Calculated properties

We ran HSE on Sr$_{2}$CdBi$_{2}$ [No. 36] and found that its calculated band gap is 0.46 eV.

We ran DD-RSH-CAM+SOC on SrVNO$_{2}$ [No. 46] (on the lattice of SrNbNO2) and found that its calculated E$_{g}$^dir is 3.578 eV.

We ran r²SCAN on LaIn$_{2}$BiTe$_{4}$ [No. 10] (+3.6% biaxial strain in the (001) plane) and found that its E$_{strain}$ is 12.78 meV atom⁻¹ and its average of the two in-plane principal stresses (tension taken as positive) is 1.558 GPa.

When Zr$_{6}$WPt [No. 139] (-2.4% uniaxial strain along [110], other dimensions held) is calculated with AM05, the density of states within about 0.2 eV of the Fermi energy is 1.105 states/eV per atom.

We ran HSE06+BSE on LuVO$_{4}$ [No. 63] (remark: doubtful) and found that its E$_{b}$ (lowest direct exciton) is 1.323 eV, its optical gap (lowest bright exciton) is 3.796 eV and its refractive index at 589 nm including excitonic effects is 2.086.

When SrLa2SnO6 [R-3] is calculated with WC, the average volume per atom is 15.7 Å3/atom.

When Pt2Mo-type VNi$_{2}$ [No. 71] (+2% uniaxial strain along [001]) is calculated with r²SCAN (remark: without LO-TO splitting), the highest phonon wavenumber at q = 0 (without LO–TO splitting) is 277 cm^-1.

When Hf$_{4}$N [No. 221] (-0.75% uniaxial strain along [001]) is calculated with PET-OMat-S (machine-learned potential), the E$_{strain}$ is 0.495 meV atom⁻¹ and the axial stress under uniaxial loading (tensile positive) is -1.192 GPa.